First-principles data

crystal	symmetry	functional	remark	alloy formation enthalpy from the C2/c parent compounds LuNbO4 and LuVO4 [meV per atom]
Lu2NbVO8	C2	MS-PBEl	doubtful: it includes the strain energy of another functional's geometry	3.694